Compound	Symmetry	Method	Reflectance at 450 nm [%]	Reflectance at 550 nm [%]	Reflectance at 633 nm [%]	Reflectance at 650 nm [%]
Ta₃RhAl₂C	Fd3̄m	DFT (r2SCAN)	53	49	55	55
Ba₂Au₃Ga	Pmm2	DFT (r2SCAN)	46	45	50	53
BaSrCaFeO₆	F4̄3m	r2SCAN+U	36	24	18	17
ordered RuGa₀.₅Al₀.₅	P4/mmm	DFT (r2SCAN)	40	23	47	57
Ba₂Ag₃In₄Al	P4̄m2	DFT (r2SCAN)	50	53	63	63
YZrRh	Pmmn	DFT (r2SCAN)	49	49	59	59
Sc₄Co₃Cu	P4/mmm	DFT (r2SCAN)	46	43	44	44
PtAu2Zn6	Fmmm	DFT (r2SCAN)	53	68	72	72